{"compound": "monoclinic CaCu₂SiTe₃S", "space_group": "Pc", "method": "PBEsol+D3(BJ)", "heat of formation [eV/atom]": -0.42}
{"compound": "trigonal NbMo₂SiC₄", "space_group": "P3m1", "system": "P3m1 ordered phase, 10% dissimilar pairs", "method": "DFT (PBEsol)", "heat of formation [eV/atom]": 0.29}
{"compound": "monoclinic MgCu₂SiSSe₃", "space_group": "Cm", "method": "DFT (PBEsol)", "heat of formation [eV/atom]": -0.57}
{"compound": "monoclinic SnGe₇SeTe₇", "space_group": "Cm", "method": "PET-OMat-S (machine-learned potential)", "heat of formation [eV/atom]": -0.13}
{"compound": "Co2IrNi3Ga2", "space_group": "P-4m2", "method": "DFT (PBEsol)", "heat of formation [eV/atom]": -0.22}
{"compound": "rhombohedral AISe", "space_group": "R3̄m", "method": "RPA@r2SCAN", "remark": "doubtful: it includes the strain energy of another functional's geometry", "heat of formation [eV/atom]": -0.43, "experiment": "AgInSe2 (I-42d): formation enthalpy = -241.8 kJ/mol"}
{"compound": "rhombohedral In₂Ga₃As₂Sb₃", "space_group": "R3m", "method": "GAM", "heat of formation [eV/atom]": -0.13}
{"compound": "tetragonal MgSc₂TiO", "space_group": "P4/mmm", "method": "DFT (PBEsol)", "heat of formation [eV/atom]": -1.20}
{"compound": "monoclinic AsOF", "space_group": "P2₁", "system": "P21 before optimization", "method": "rev-vdW-DF2", "heat of formation [eV/atom]": -1.70}
{"compound": "monoclinic MnGeO₄", "space_group": "C2/m", "method": "DFT (PBEsol)", "remark": "doubtful: it includes the strain energy of another functional's geometry", "heat of formation [eV/atom]": -1.63}
{"compound": "Ti3Co2Cu", "space_group": "P4/mmm", "method": "DFT (LDA)", "heat of formation [eV/atom]": -0.33}
{"compound": "tetragonal LiMgPdSn", "space_group": "P4₂22", "method": "DFT (PBEsol)", "heat of formation [eV/atom]": -0.54}
{"compound": "rhombohedral Ca₂Pd₃Ga", "space_group": "R3̄m", "method": "BEEF-vdW", "heat of formation [eV/atom]": -0.77}
{"compound": "tetragonal Co₂CuIn", "space_group": "P4/mmm", "method": "DFT (r2SCAN)", "heat of formation [eV/atom]": 0.16}
{"compound": "In3PSb2", "space_group": "P4/mmm", "method": "DFT (PBEsol)", "heat of formation [eV/atom]": 0.14}
{"compound": "cubic ScNiZnAl", "space_group": "F4̄3m", "method": "hybrid DFT (HSE06)", "heat of formation [eV/atom]": -0.51}
{"compound": "trigonal Hf₄Ga₂GeC", "space_group": "P3̄m1", "method": "hybrid DFT (HSE06)", "remark": "doubtful: it includes the strain energy of another functional's geometry", "heat of formation [eV/atom]": -0.57}
{"compound": "tetragonal CdZnSnSe₄", "space_group": "I4̄", "method": "PET-OMat-S (machine-learned potential)", "heat of formation [eV/atom]": -0.52}
{"compound": "Nb2ZrSe4Te2", "space_group": "P-3m1", "method": "vdW-DF2", "heat of formation [eV/atom]": -0.81}
{"compound": "orthorhombic Ba₃SrAu₂O", "space_group": "Cmmm", "method": "optB88-vdW", "remark": "doubtful: it includes the strain energy of another functional's geometry", "heat of formation [eV/atom]": -1.26}
{"compound": "La2AgSb2O", "space_group": "C2/m", "method": "SevenNet-0 (machine-learned potential)", "heat of formation [eV/atom]": -1.60}
{"compound": "monoclinic CuTiS₃", "space_group": "P2₁/m", "method": "rev-vdW-DF2", "heat of formation [eV/atom]": -0.82}
{"compound": "tetragonal C3S", "space_group": "I4/mcm", "method": "DFT (LDA)", "heat of formation [eV/atom]": -3.55, "experiment": "Ca3SiO5 (phase not stated): formation enthalpy = -2931 kJ/mol (298 K)"}
{"compound": "monoclinic Sr₂MgHg₃", "space_group": "Cm", "method": "PET-OMat-S (machine-learned potential)", "heat of formation [eV/atom]": -0.43}